{"formula": "BaGdAuS3 (barium gadolinium gold sulfide)", "sg": "Cmcm", "xc": "r2SCAN", "mean Bader basin volume (Ba) [Å³]": 26.1, "mean Bader basin volume (Gd) [Å³]": 16.4, "mean Bader basin volume (Au) [Å³]": 22.2, "mean Bader basin volume (S) [Å³]": 27.6}
{"formula": "Rh2SeSBr2", "sg": "Cm", "xc": "r²SCAN+rVV10", "mean Bader basin volume (Rh) [Å³]": 15.2, "mean Bader basin volume (Se) [Å³]": 24.1, "mean Bader basin volume (S) [Å³]": 22.5, "mean Bader basin volume (Br) [Å³]": 27.2}
{"formula": "Li2Zr2Ni2GaAl", "sg": "P-4m2", "xc": "r2SCAN", "mean Bader basin volume (Li) [Å³]": 3.0, "mean Bader basin volume (Zr) [Å³]": 15.4, "mean Bader basin volume (Ni) [Å³]": 21.1, "mean Bader basin volume (Ga) [Å³]": 19.9, "mean Bader basin volume (Al) [Å³]": 14.6}
{"formula": "CsAcMnSe3", "sg": "Cmcm", "xc": "r²SCAN+rVV10", "mean Bader basin volume (Cs) [Å³]": 40.0, "mean Bader basin volume (Mn) [Å³]": 15.4, "mean Bader basin volume (Ac) [Å³]": 25.7, "mean Bader basin volume (Se) [Å³]": 42.0}
{"formula": "Ca3Rh8B6 (calcium rhodium boride)", "sg": "Fmmm", "xc": "r2SCAN", "mean Bader basin volume (Ca) [Å³]": 12.7, "mean Bader basin volume (Rh) [Å³]": 17.3, "mean Bader basin volume (B) [Å³]": 8.6}
{"formula": "La8Rh3Pt2", "sg": "C2/m", "xc": "r2SCAN", "mean Bader basin volume (La) [Å³]": 29.3, "mean Bader basin volume (Rh) [Å³]": 31.6, "mean Bader basin volume (Pt) [Å³]": 42.6}
{"formula": "Mn(IO3)2", "sg": "P21", "xc": "r2SCAN", "mean Bader basin volume (Mn) [Å³]": 9.8, "mean Bader basin volume (I) [Å³]": 17.1, "mean Bader basin volume (O) [Å³]": 15.8}
{"formula": "C13H10N4O", "sg": "P-1", "xc": "r²SCAN+rVV10", "mean Bader basin volume (C) [Å³]": 9.3, "mean Bader basin volume (H) [Å³]": 6.2, "mean Bader basin volume (O) [Å³]": 16.7, "mean Bader basin volume (N) [Å³]": 14.6}